Crystal	Space group	Case	Functional	Remark	Formation energy [eV]
InN4ScY2	I-4m2	neutral Y-on-Sc antisite defect (Y(Sc)), 32-atom cell, from the pure elements	DFT-PBE	-	0.2
BaHf2O6Pb	Pmm2	neutral native Ba interstitial (Ba(i)), 30-atom cell, from the pure elements	SevenNet-0+D3(BJ) (machine-learned potential)	doubtful	1.4
Al2N4NbO2Ta	P1	neutral N vacancy (V(N)) (site 4 of 4), 30-atom cell, from the pure elements	WC	doubtful: it includes the strain energy of another functional's geometry	4.5
ScZn12	C2/m	neutral H interstitial, 26-atom cell, Zn-rich	DFT-PBEsol	-	0.6
ordered Sn0.5Ge0.5O2	Cmmm	neutral O vacancy (V(O)) (next to 1 Ge and 2 Sn), 24-atom cell, from the pure elements	DFT-PBEsol	doubtful: it includes the strain energy of another functional's geometry	3.9
BiSb3S2Te4	Cm	neutral S vacancy (next to 3 Sb), 30-atom cell, from the pure elements	RPBE+D3	doubtful: it includes the strain energy of another functional's geometry	1.4
C6CdCs2FeN6	Fm-3m	neutral N vacancy (V(N)), 32-atom cell, from the pure elements	RPBE	doubtful: it includes the strain energy of another functional's geometry	4.6
WSiC2	P3m1	neutral Si-on-C antisite (next to 3 Si and 1 W), 32-atom cell, from the pure elements	PET-MAD-S 1.6 (machine-learned potential)	-	2.6
Be3CdSSe3	R3m	neutral Cd-on-S antisite defect (Cd(S)), 32-atom cell, from the pure elements	DFT-PBEsol	-	4.9
AlGaIn4N6	P3m1	neutral N vacancy (V(N)) (site 6 of 6), 36-atom cell, from the pure elements	SevenNet-0 (machine-learned potential)	-	1.0
Rb2SbCl6	Fm-3m	neutral Cl vacancy, 36-atom cell, from the pure elements	DFT-PBEsol	-	1.0
C11b Al2Fe	-	neutral interstitial H (H(i)), 27-atom cell, from the pure elements	DFT-PBEsol	-	0.5